Computed values

Compound; Space group; Method; Wavelength of the reflectance dip [nm]; dip reflectivity R_dip [%]
AgAuZn6 intermetallic; #187; r2SCAN; 740; 53